Computed values

| formula | symmetry | method | result |
|---|---|---|---|
| orthorhombic MgZr3Pt2AgAl2 | Amm2 | TM | calculated E_gap 0.00 eV |
| tetragonal AgCu2PS4 | I-42m | PET-OMAD-S+D3(BJ) (machine-learned potential) | volume 17.3 Å³/atom |